We ran r²SCAN on the (1 0 0) face of YPtAg2 (No. 139) (4.0 Å thin film) and found that its DOS near EF (about ±0.2 eV) is 0.611 states/eV per atom.

We ran r2SCAN+SOC on the (10-10) surface of ScRh4Ga3 (R-3m) (6.2 Å film) and found that its DOS near EF (about ±0.2 eV) is 0.469 states/eV per atom.

We ran r2SCAN+rVV10 on the (101) surface of Hf5MnRh4 (P4/mmm) (9.4 Å film) (remark: doubtful) and found that its DOS near EF (about ±0.2 eV) is 0.848 states/eV per atom.

When YbAu2 (No. 139) is calculated with SG4, the DOS near EF (about ±0.2 eV) is 0.343 states/eV per atom and the avg. Fermi velocity vF is 7.077 10⁵ m/s.

We ran r2SCAN+SOC on LaRhPdSbAs (No. 129) and found that its DOS near EF (about ±0.2 eV) is 0.405 states/eV per atom.

We ran HSE06 on the (1 0 0) face of Fe2Pd6Ag (No. 12) (8.1 Å thin film) and found that its DOS near EF (about ±0.2 eV) is 0.298 states/eV per atom, its spin polarisation near the Fermi level is -22.29 % and its highest spin magnetic moment among all atomic sites is 3.697 μB.

We ran HSE12s on the (110) surface of Ir2Ni5Ga (Fmmm) (4.2 Å film) and found that its DOS near EF (about ±0.2 eV) is 0.323 states/eV per atom, its spin polarisation near the Fermi level is 20.58 % and its highest spin magnetic moment among all atomic sites is 1.292 μB.

We ran vdW-DF2 on a (0001) film of Co3Zn2Ge2 (about 13 Å thick (on the ordered crystal's own axes), with Cd for the outermost Zn) and found that its DOS near EF (about ±0.2 eV) is 0.657 states/eV per atom.

When the (11-20) surface of Sc2AsS (R-3m) (5.6 Å film) is calculated with r2SCAN+D3(BJ)-ATM, the DOS near EF (about ±0.2 eV) is 0.388 states/eV per atom.

We ran r2SCAN+rVV10 on the (1 1 0) face of RhCo (No. 141) (5.1 Å thin film) and found that its DOS near EF (about ±0.2 eV) is 0.754 states/eV per atom and its highest spin magnetic moment among all atomic sites is 2.246 μB.

We ran HISS on a (10-10) film of Y3PdAl3Si2 (slab thickness of about 12 Å, indexed in the ordered cell, Y atoms nearest the surface replaced with Gd) and found that its DOS near EF (about ±0.2 eV) is 0.195 states/eV per atom, its spin polarisation near the Fermi level is -8.24 % and its highest spin magnetic moment among all atomic sites is 7.130 μB.

We ran optB86b-vdW on the (1 1 0) face of CrNi5 (No. 123) (6.9 Å thin film) (remark: doubtful) and found that its DOS near EF (about ±0.2 eV) is 1.653 states/eV per atom, its spin polarisation near the Fermi level is -51.43 % and its highest spin magnetic moment among all atomic sites is 1.749 μB.

When Ti3Nb2Ru5 (No. 123) is calculated with r²SCAN, the DOS near EF (about ±0.2 eV) is 0.599 states/eV per atom.

We ran HSE06 on the (010) surface of Y6AsSe5 (C2/m) (6.0 Å film) (remark: doubtful) and found that its DOS near EF (about ±0.2 eV) is 0.409 states/eV per atom.

When FePt4Pd (No. 123) is calculated with vdW-DF2, the DOS near EF (about ±0.2 eV) is 1.236 states/eV per atom, the spin polarisation near the Fermi level is 2.20 % and the highest spin magnetic moment among all atomic sites is 2.969 μB.

We ran r²SCAN on the (0001) face of AgIn12Bi6 (No. 148) (9.2 Å thin film) and found that its DOS near EF (about ±0.2 eV) is 0.429 states/eV per atom.